DFT results

Crystal  Space group  Case  Functional  Remark  Result
Ga5P2Sb3  I-4m2, No. 119  -  PET-OMat-S+D3(BJ) (machine-learned potential)  -  lowest optical phonon at the zone centre (negative if imaginary) 45.01 cm⁻¹
Zn2PAt  I-42d, No. 122  -  PET-MAD-S 1.6+D3(BJ) (machine-learned potential)  -  lowest optical phonon at the zone centre (negative if imaginary) 45.20 cm⁻¹
Bi2AsS  R-3m, No. 166  -  PET-MAD-S 1.6 (machine-learned potential)  doubtful: it relaxed to a cell whose proportions differ from the given one's by over 8%  lowest optical phonon at the zone centre (negative if imaginary) 63.74 cm⁻¹
BaSrNi2Ru2Ge4  C222, No. 21  -  PBEsol  -  lowest optical phonon at the zone centre (negative if imaginary) 90.12 cm⁻¹
Sc2TiZn3  Cmmm, No. 65  -  PBEsol  -  lowest optical phonon at the zone centre (negative if imaginary) 36.53 cm⁻¹
Sc2YAlN4  P4mm, No. 99  -  HSE06  -  lowest optical phonon at the zone centre (negative if imaginary) -215.8 cm⁻¹
Sc6PtAl2  P-62m, No. 189  constrained to the Hf6PtAl2 lattice  PBEsol  -  lowest optical phonon at the zone centre (negative if imaginary) 86.44 cm⁻¹
Li4OBr2  I4/mmm  +0.75% uniaxial strain along [110]  r²SCAN  -  lowest optical phonon at the zone centre (negative if imaginary) 86.92 cm⁻¹
TaNbPt2  C2/m, No. 12  +0.8% (001) biaxial strain  r²SCAN  -  lowest optical phonon at the zone centre (negative if imaginary) 63.83 cm⁻¹
BaAlAu2Zn  I-4m2, No. 119  -  PBEsol  -  lowest optical phonon at the zone centre (negative if imaginary) 58.37 cm⁻¹; resistivity from phonons at 300 K (in the basal plane) 22.10 μΩ cm; resistivity from phonons at 300 K (along c) 58.95 μΩ cm; electron-phonon coupling constant λ 0.600; electrons' mean free path at 300 K 5.306 nm
MgSiPBi  I212121, No. 24  -  BEEF-vdW  -  lowest optical phonon at the zone centre (negative if imaginary) 59.08 cm⁻¹
CdZn4Se4Te  R3m, No. 160  -1.6% (11-20) biaxial strain  Stillinger-Weber (force field)  -  lowest optical phonon at the zone centre (negative if imaginary) 37.43 cm⁻¹
In2Ti2O7  C2/m, No. 12  -3% (001) biaxial strain  MACE-MPA-0 (machine-learned potential)  -  lowest optical phonon at the zone centre (negative if imaginary) 93.11 cm⁻¹
β1-Cu3Al  Fm-3m, No. 225  under uniaxial strain of +2% in the [001] direction, other dimensions fixed  LDA  -  lowest optical phonon at the zone centre (negative if imaginary) 156.2 cm⁻¹
Hf3Se4Te2  P-3m1, No. 164  -  rev-vdW-DF2  -  lowest optical phonon at the zone centre (negative if imaginary) 21.79 cm⁻¹
PdTe5  P2/m, No. 10  -  r²SCAN  -  lowest optical phonon at the zone centre (negative if imaginary) 50.60 cm⁻¹
W2IrNiCu2Al2  P-4m2, No. 115  -  PBEsol  -  lowest optical phonon at the zone centre (negative if imaginary) 32.28 cm⁻¹
Nb4Mo  I4/m, No. 87  +0.5% (001) biaxial strain  PET-OMAD-S (machine-learned potential)  -  lowest optical phonon at the zone centre (negative if imaginary) 136.2 cm⁻¹
Nb4CuAl  I422, No. 97  -  HSE06  -  lowest optical phonon at the zone centre (negative if imaginary) 86.83 cm⁻¹
AgHg2GaTe4  I-42m, No. 121  +1.2% (001) biaxial strain  PBEsol  -  lowest optical phonon at the zone centre (negative if imaginary) 25.29 cm⁻¹
BiGaS3  P21/m  -  PET-OMAD-S (machine-learned potential)  -  lowest optical phonon at the zone centre (negative if imaginary) 30.76 cm⁻¹
2H beta-GaSe  -  (10-10) plane strained biaxially by +2%, remaining dimensions unchanged  PET-OMat-S+D3(BJ) (machine-learned potential)  -  lowest optical phonon at the zone centre (negative if imaginary) 14.55 cm⁻¹
V4FeW3  Im-3m, No. 229  [110]–[001] shear strain: +1.8%  PET-OMAD-S (machine-learned potential)  -  lowest optical phonon at the zone centre (negative if imaginary) 136.9 cm⁻¹
SnGe3S8  C2/m, No. 12  -  rVV10  -  lowest optical phonon at the zone centre (negative if imaginary) 30.57 cm⁻¹
YbNi2Si2  I4/mmm  +1.5% biaxial strain in the (100) plane  MACE-MPA-0 (machine-learned potential)  -  lowest optical phonon at the zone centre (negative if imaginary) 122.5 cm⁻¹
Al4SbP3  P21, No. 4  -  PET-OMAD-S+D3(BJ) (machine-learned potential)  -  lowest optical phonon at the zone centre (negative if imaginary) 71.99 cm⁻¹
Rb2LiMoF6  Fm-3m, No. 225  -  HISS  -  lowest optical phonon at the zone centre (negative if imaginary) 95.34 cm⁻¹
Ag10InSn  C2/m, No. 12  -  r²SCAN  -  lowest optical phonon at the zone centre (negative if imaginary) 50.41 cm⁻¹
Ti3Co4Zn  R-3m, No. 166  -  MACE-MPA-0 (machine-learned potential)  -  lowest optical phonon at the zone centre (negative if imaginary) 128.4 cm⁻¹
Zr5Zn  P-62m  -  PBEsol  -  lowest optical phonon at the zone centre (negative if imaginary) 66.95 cm⁻¹
NbPt  Pmma  +1.6% uniaxial strain along [001], other dimensions held  SG4  -  lowest optical phonon at the zone centre (negative if imaginary) 92.41 cm⁻¹
SrMgAg2In2  P-3m1, No. 164  -  PET-MAD-S 1.6 (machine-learned potential)  -  lowest optical phonon at the zone centre (negative if imaginary) 44.87 cm⁻¹